crystal & symmetry & method & electron density of states mass [m_e] & effective density of conduction states at 300 K [per cm³] & distance to the next conduction band of its spin [eV] & hole mass [m_e] & hole density of states mass [m_e] & effective density of valence states at 300 K [per cm³] \\
\hline
KCr3Te3 & P63/m & r²SCAN & 2.0 & 7.2e+19 & 0.08 & 2.1 & 3.0 & 1.3e+20 \\